Formula	Space group	Case	Method	Remark	Result
Cr4V5	I4/mmm	-	DFT-LDA	-	density of states within about 0.2 eV of the Fermi level 0.957 states/eV per atom
GaAg2CaS4(100) slab	I-42m	13.6 Å thin film	HSE	-	density of states within about 0.2 eV of the Fermi level 0.291 states/eV per atom
TiScGe4(010) slab	Amm2	9.3 Å thin film	BEEF-vdW	-	density of states within about 0.2 eV of the Fermi level 0.659 states/eV per atom
Ni6PdPt2(100) slab	P4_2/mnm	7.7 Å thin film	GGA-PBEsol	-	density of states within about 0.2 eV of the Fermi level 1.618 states/eV per atom; spin polarisation near the Fermi level -71.15 %; largest spin moment on one atom 0.878 μB
Sn2Cu2Mg2Sr(10-11) slab	R-3m	11.5 Å thin film	r²SCAN	-	density of states within about 0.2 eV of the Fermi level 0.331 states/eV per atom
MnFe3PtPd	Pmm2	(110) surface, 4.3 Å film	r²SCAN	-	density of states within about 0.2 eV of the Fermi level 0.767 states/eV per atom; spin polarisation near the Fermi level -60.39 %; largest spin moment on one atom 4.103 μB
Hf3S4Te2	C2/m	isolated sheet, thickness 1 layer	r2SCAN+SOC	-	density of states within about 0.2 eV of the Fermi level 0.140 states/eV per atom
ScZrSnC	P-6m2	(11-20) surface, 8.3 Å film	HSE	-	density of states within about 0.2 eV of the Fermi level 0.427 states/eV per atom
Mo2Y2Ge2C	-	slab cut parallel to the (100) plane, thickness ≈ 9 Å, indices referred to the ordered cell, Nb substituted for the outermost Mo	DFT-LDA	-	density of states within about 0.2 eV of the Fermi level 0.677 states/eV per atom
Pt3Sn	P63/mmc	(0001) surface, 9.2 Å film	HSE	-	density of states within about 0.2 eV of the Fermi level 0.361 states/eV per atom
MoW4Nb3(110) slab	P4mm	4.5 Å thin film	HSEsol	-	density of states within about 0.2 eV of the Fermi level 0.993 states/eV per atom
Ni3Au2CuSn6	P-31m	(10-10) surface, 12.2 Å film	GGA-PBEsol	-	density of states within about 0.2 eV of the Fermi level 0.549 states/eV per atom
SnZnCoRh	F-43m	-	GGA-PBEsol	-	density of states within about 0.2 eV of the Fermi level 0.630 states/eV per atom; mean Fermi velocity 3.263 10⁵ m/s; spin polarisation near the Fermi level 22.56 %; largest spin moment on one atom 0.211 μB
Sr2Au	Pnnm	(001) surface, 4.5 Å film	GGA-PBEsol	-	density of states within about 0.2 eV of the Fermi level 0.838 states/eV per atom
Sn2Al3ZnCa3(10-10) slab	P-62m	6.3 Å thin film	SCAN+rVV10	-	density of states within about 0.2 eV of the Fermi level 0.591 states/eV per atom
Ga2BaGe2(10-11) slab	P-3m1	10.0 Å thin film	DFT-LDA	-	density of states within about 0.2 eV of the Fermi level 0.128 states/eV per atom
Cu2Au7	P-62m	-	HSE	-	density of states within about 0.2 eV of the Fermi level 0.256 states/eV per atom
pentacopper silicide(10-10) slab	P-62m	7.6 Å thin film	HSE12s	doubtful	density of states within about 0.2 eV of the Fermi level 0.293 states/eV per atom
Al4CuTi2(11-20) slab	R3m	4.2 Å thin film	WC	doubtful: the cells may differ in a second way, such as a distortion that only some of them made, so their differences needn't come from the stated change	density of states within about 0.2 eV of the Fermi level 1.002 states/eV per atom
Co3Nb2Ge(10-10) slab	P6_3/mmc	12.6 Å thin film	DFT-LDA	-	density of states within about 0.2 eV of the Fermi level 1.200 states/eV per atom
Cu2LaP2(100) slab	I4/mmm	3.9 Å thin film	r2SCAN+SOC	-	density of states within about 0.2 eV of the Fermi level 0.323 states/eV per atom
CoIr2Ge4	-	slab cut parallel to the (110) plane, thickness ≈ 10 Å, indices referred to the ordered cell, Al substituted for the outermost Ge	GGA-PBEsol	-	density of states within about 0.2 eV of the Fermi level 0.611 states/eV per atom
Co4ScSb2(100) slab	P4_2/mnm	10.9 Å thin film	GGA-PBEsol	-	density of states within about 0.2 eV of the Fermi level 1.235 states/eV per atom; spin polarisation near the Fermi level -46.49 %; largest spin moment on one atom 1.790 μB
palladium sulfide	P6_3/mmc	-	BLYP	-	density of states within about 0.2 eV of the Fermi level 0.512 states/eV per atom; mean Fermi velocity 3.489 10⁵ m/s
Ru2Cr(100) slab	C2/m	13.9 Å thin film	HSE	-	density of states within about 0.2 eV of the Fermi level 0.735 states/eV per atom
Ti2Rh3	-	(001) film, about 8 Å thick, with Ni for the outermost Rh	WC	-	density of states within about 0.2 eV of the Fermi level 1.307 states/eV per atom
Ag4PdCa5(110) slab	P4/mmm	5.1 Å thin film	r²SCAN	-	density of states within about 0.2 eV of the Fermi level 0.549 states/eV per atom
PtCuSb(110) slab	F-43m	8.6 Å thin film	HSEsol	-	density of states within about 0.2 eV of the Fermi level 0.400 states/eV per atom
YZn2Ga	-	(10-10) film, about 7 Å thick (on the ordered crystal's own axes)	r²SCAN	doubtful	density of states within about 0.2 eV of the Fermi level 0.444 states/eV per atom
tantalum diboride(100) slab	I4_1/amd	4.8 Å thin film	r²SCAN	-	density of states within about 0.2 eV of the Fermi level 0.365 states/eV per atom
W4Ti	I4/m	-	mBEEF	-	density of states within about 0.2 eV of the Fermi level 0.564 states/eV per atom
La2AsSe	P4/mmm	(110) surface, 9.1 Å film	r²SCAN	doubtful	density of states within about 0.2 eV of the Fermi level 0.334 states/eV per atom